[Ga(H2PO4)3(H2O)3](aq), octahedral, singlet, ligand bound by 3 phosphoryl O, protonated at phosphoryl O ×6; ligand, in any protonation state: phosphate by ωB97M-V/SMD//B3LYP-D4 with 12 explicit outer waters => total IAO charge on the outer water molecules 0.44 e
dissociation of adsorbed Al(CH3)2Cl into adsorbed Al(CH3)2 and Cl on the Br-covered, Al-terminated Al3Ti(110) surface (8.6 Br nm⁻²), periodic surface cell of 1.4 square nanometres by harmonic transition-state theory on RPBE//rev-vdW-DF2 (remark: the layer has a lower arrangement that the search missed; the surface itself rearranges; counts from the reactant's rearranged layer; the top may be too high, as its layer is in a higher form than the reactant's; may include a further rebuilding of the surface; may be too fast, as any rise to the separated fragments isn't counted) => log10 of the probability of reaction per impinging gas molecule at 300 °C, provided the layer does not block it -25.1